Calculated properties

MgPd5Ga2 [I4/mmm]
functional: HISS
density of states within about 0.2 eV of the Fermi energy: 0.275 states/eV per atom

TiZr2Cu [P4mm]
functional: vdW-DF3-opt2
density of states within about 0.2 eV of the Fermi energy: 0.790 states/eV per atom
mean carrier speed at the Fermi energy: 2.328 10⁵ m/s

Y4CoNi3Sn2 [Cm], (010) in-plane biaxial strain of -0.5%
functional: PBEsol
density of states within about 0.2 eV of the Fermi energy: 0.666 states/eV per atom
strain energy: 0.438 meV per atom
mean in-plane normal stress in the tension-positive convention: -0.697 GPa

Sr2CoGe [R3m], uniaxial strain ∥ [0001]: -1%
functional: r2SCAN+rVV10
density of states within about 0.2 eV of the Fermi energy: 0.999 states/eV per atom
strain energy: 0.471 meV per atom
tension-positive uniaxial stress: -0.467 GPa

Ge [Im-3m]
functional: MS2
density of states within about 0.2 eV of the Fermi energy: 0.470 states/eV per atom
mean carrier speed at the Fermi energy: 16.53 10⁵ m/s

MnAlO3 [R-3]
functional: r2SCAN-L
remark: not the ground state
density of states within about 0.2 eV of the Fermi energy: 0.604 states/eV per atom
spin polarization near the Fermi level: 100 %
highest spin magnetic moment among all atomic sites: 3.716 Bohr magnetons

CaIn [Pm-3m]
functional: WC+SOC
density of states within about 0.2 eV of the Fermi energy: 0.488 states/eV per atom
mean carrier speed at the Fermi energy: 8.611 10⁵ m/s

NbPd2 [Immm], at a pressure of 6 GPa
functional: PBEsol
density of states within about 0.2 eV of the Fermi energy: 0.592 states/eV per atom
mean carrier speed at the Fermi energy: 5.761 10⁵ m/s

Ir3Rh2 [I4/mmm]
functional: r2SCAN
density of states within about 0.2 eV of the Fermi energy: 1.039 states/eV per atom

Co3CuNi2 [P3m1], with the lattice vectors of Co3PtNi2
functional: PBEsol
density of states within about 0.2 eV of the Fermi energy: 1.096 states/eV per atom
spin polarization near the Fermi level: -69.39 %
highest spin magnetic moment among all atomic sites: 1.693 Bohr magnetons

TaPCl [Cm], (001) in-plane biaxial strain of -1%
functional: vdW-DF-C09
density of states within about 0.2 eV of the Fermi energy: 0.393 states/eV per atom
strain energy: 1.802 meV per atom
mean in-plane normal stress in the tension-positive convention: -1.428 GPa

HgTiPt6 [P4/mmm]
functional: LAK
density of states within about 0.2 eV of the Fermi energy: 0.713 states/eV per atom